Computed values

Crystal  System  Method  Remark  Result
rhombohedral LaAlO3  hydrogen interstitial defect (H_i), in the lowest form on its migration path  PBEsol  rough, as the host's stress is far from linear; a rival form or path lies close; not checked against measurements  lowest principal value of the elastic dipole (positive if it expands the crystal) (charge -1, Fermi level at the valence band top) -4.7 eV; middle principal value of the elastic dipole (positive if it expands the crystal) (charge -1, Fermi level at the valence band top) 11.8 eV; highest principal value of the elastic dipole (positive if it expands the crystal) (charge -1, Fermi level at the valence band top) 14.3 eV
clean TiN(100)  reaction APTES → C9H22NO3Si* + H* (by N-H scission, with the H going to the surface's N; APTES = (3-aminopropyl)triethoxysilane), 1.16 nm² cell  RPBE//r2SCAN+rVV10  not checked against measurements; the product is barely a minimum  reaction energy (from the separated reactants to the adsorbed products) 1.50 eV